r2SCAN+rVV10 gives thiophene adsorbed on methylated a-SiO₂ representing SiOCH, with surface densities of 2.8 nm⁻² for Si-CH₃ and 1.4 nm⁻² for OH (in-plane cell area 1.45 nm²) (remark: not checked against measurements; one patch of a glass that a learned potential made; the slab may have a lower form) an energy of molecular adsorption, with negative values meaning bound of -0.56 eV.

r2SCAN + T-matrix and Boltzmann transport gives Pt on Si's site in β-Si3N4 (P63/m) (charge -4, Pt relaxed off the site, no free-carrier scattering, 1e20 defects/cm³) (remark: this method missed its lab check on dopants that give free carriers; the defect's scattering is probably a little low; this method makes the pure crystal's conductivity far too high) an avg. phonon-defect scattering rate (ΔIFC only, f = 2 THz) of 1.2 ns⁻¹, an avg. phonon-defect scattering rate (ΔIFC only, f = 3 THz) of 11 ns⁻¹, an avg. phonon-defect scattering rate (ΔIFC only, f = 4 THz) of 28 ns⁻¹, an avg. phonon-defect scattering rate (ΔIFC only, f = 6 THz) of 230 ns⁻¹, an avg. phonon-defect scattering rate (ΔIFC only, f = 8 THz) of 240 ns⁻¹ and an avg. phonon-defect scattering rate (ΔIFC only, f = 12 THz) of 240 ns⁻¹.

ωB97X-D3(BJ) predicts that gaseous MoCl4(NEtMe) (name: tetrachloro(ethylmethylamido)molybdenum) has a largest Cl–Mo–N bond angle of 117 degrees.

DFT (r2SCAN) predicts that an O atom (bonded to 2 Ga and 1 Zn; 2.91 Å from the defect) at an O vacancy holding one H (charge +1; as H on metal; the missing O was bonded to 2 In and 1 Zn; nearest metals In at 2.0 Å, In at 2.1 Å, Zn at 2.2 Å, Zn at 3.1 Å and Ga at 3.2 Å) in low-density amorphous InGaZnO₄ (5.24 g/cm³) (remark: such values missed their lab check; a learned potential made the glass; the sign means little, as η is near 1) has a ¹⁷O quadrupolar coupling constant C_Q of 3.50 MHz and an electric field gradient asymmetry parameter of 0.96.

r2SCAN on r2SCAN+rVV10 geometries gives a surface Si atom (bonded to H and 2 Si, and to C of the adsorbate; 1.6 Å below the adsorbate-free surface's top heavy atom) beside reacted acetylacetone (enol) (inserted into a surface Si-Si bond) on NH₂/H-terminated Si(100)-(2×1) (one of each per dimer, all NH₂ on the same side of the dimer row) (adsorbed at an areal density of 0.85/nm²) (remark: other products may be lower) a ground-state Bader charge of Si of 1.24 e and a final-state partial charge on Si from Bader analysis, including the charge of the core hole of -0.06 e.

rev-vdW-DF2 predicts that the reaction cyclo[CH2CH2CH2CHCH]* → cyclo[CH2CH2CHCHCH]* + H* on Mo(321) (remark: this method missed its lab check) has an activation energy from the adsorbed reactant of 0.24 eV and an apparent activation energy relative to the gas-phase reactant of -1.65 eV.

RPBE-D3//r2SCAN+rVV10 gives AlMe3 adsorbed on bare anatase TiO2(001) (coverage 0.78 per nm², reacted: split into AlCH3 (on O) and 2 × CH3 (on Ti), 2 Al-C bonds opened) (remark: not checked against measurements; the real surface's reconstruction is left out; counts from the monomer, though the vapour can be largely dimers; other products may be lower) a ΔE_ads, reactive, from the gas phase (exothermic < 0) of -3.62 eV.

r2SCAN-D4//ωB97X-D3(BJ) gives the gas-phase dissociative electron attachment e⁻ + PH2(NMe2) → PH(NMe2)⁻ + H (remark: not checked against measurements) a thermochemical threshold Eth(0 K) of 2.35 eV.